| Crystal | Space group | Functional | Remark | Bulk modulus [GPa] |
|---|---|---|---|---|
| Ca3HfTi2Ir3Ga3 | #44 | HSE06 | - | 135 |
| Ru2CoNi2Al5 | #123 | PBEsol | - | 191 |
| Cr4Ru8BeSn3 | #221 | PBEsol | not the ground state | 240 |
| Sc2Cu3 | #139 | MACE-MPA-0 (machine-learned potential) | - | 92 |
| Ag2HgSiSe3Te | Cm | PET-OMAD-S (machine-learned potential) | - | 46 |
| MnCo2Ge | #123 | r²SCAN | - | 207 |
| CdSn3Te4 | #123 | PBEsol | - | 49 |
| Ni2PdSn4 | P1 | MACE-MPA-0 (machine-learned potential) | - | 95 |
| Fe5Ge3 | Im-3m | PBEsol | - | 230 |
| ordered GaSi0.5Ge0.5O3 | #157 | MACE-MPA-0 (machine-learned potential) | - | 117 |
| Zr6TeSe5 | P-62m | PBEsol | - | 125 |
| Cd6S5Se | #21 | PBEsol | - | 60 |